Calculated properties

Q: What does G₀W₀@HSE06 with spin-orbit coupling give for AsScTe (P4/nmm)?
A: The margin of the class by G0W0 is 0.82 eV.